Compound	Symmetry	System	Functional	Remark	Heat of formation [eV atom⁻¹]
ZrSn3Se3S5	P1	-	r2SCAN+D3(BJ)	-	-0.77
tetragonal BiOBr	P4/nmm, No. 129	nanosheet, 1 layer	rVV10	-	-1.32
InAlN2	I-42d	-	DFT (r2SCAN)	doubtful: it includes the strain energy of another functional's geometry	-0.87
SbP2	P21/m, No. 11	-	PBE+D3(BJ)	-	0.14